DFT results

According to ωB97X-D3(BJ), an intermediate of the gas-phase ligand exchange CoCl2 + Zn(C2H5)2 → Co(C2H5)Cl + Zn(C2H5)Cl (quartet, with both the old and the new bonds) has a Co-Cl distance (bond that the reaction breaks) of 2.25 Å, a Co-Cl Mayer bond order (bond that the reaction breaks) of 0.68, a Zn-C distance (bond that the reaction breaks) of 2.13 Å, a Zn-C Mayer bond order (bond that the reaction breaks) of 0.54, a Co-C distance (bond that the reaction forms) of 2.12 Å and a Co-C Mayer bond order (bond that the reaction forms) of 0.56.